Computed values

HSE06 (partly with r2SCAN force constants) + T-matrix and Boltzmann transport predicts that the point defect Sn(Si) in β-SiC (zero net charge) (remark: the same calculation in r2SCAN missed its lab check; may not be converged in the phonon mesh; from a small supercell, whose images affect the defect strongly) has a lattice thermal conductivity at 300 K (1e17 defects/cm³) of 536 W/(m K), a lattice thermal conductivity at 300 K (1e18 defects/cm³) of 503 W/(m K), a lattice thermal conductivity at 300 K (1e19 defects/cm³) of 397 W/(m K) and a lattice thermal conductivity at 300 K (1e20 defects/cm³) of 215 W/(m K).